Simulation summary

The As–Pt complex (As_Si–Pt_Si) in diamond cubic Si (charge 0, spin 1/2, about Cs symmetry, nucleus: Si with 1 Pt at 2.33 Å and 3 Si at 2.33 to 2.40 Å, 2.33 Å from the atom with the most spin, mean of 2 alike) was studied in hybrid DFT (HSE06) (remark: the isotropic part lacks core polarization), where its ²⁹Si HFC A_xx (principal value of smallest magnitude) equals -76.1 MHz, its ²⁹Si A-tensor principal component of second-largest magnitude equals -77.9 MHz and its largest-magnitude principal value of the ²⁹Si hyperfine tensor equals -127 MHz.
Cu on Si's site in 4H-SiC (P63mc) (4H polytype, charge -2, spin 1/2, on the hexagonal site of Si, about Cs symmetry, nucleus: Si with 4 C at 1.81 to 1.91 Å, 3.06 Å from the atom with the most spin, mean of 2 alike) was studied in hybrid DFT (HSE06) (remark: the isotropic part lacks core polarization), where its ²⁹Si HFC A_xx (principal value of smallest magnitude) equals -9.28 MHz, its ²⁹Si A-tensor principal component of second-largest magnitude equals -9.56 MHz and its largest-magnitude principal value of the ²⁹Si hyperfine tensor equals -11.8 MHz.